DFT results

Q: What does HSE06 give for tetragonal intermetallic PdAuAgIn [I-4m2] (-3.6% biaxial strain in the (100) plane)?
A: The lowest zone-centre optic mode frequency (negative when imaginary) is 99.97 cm⁻¹.

Task: estimate the PBEsol result for rhombohedral copper mercury oxide (Cu2HgO3) [R-3m].
Answer: atomic volume 11.3 Å³ per atom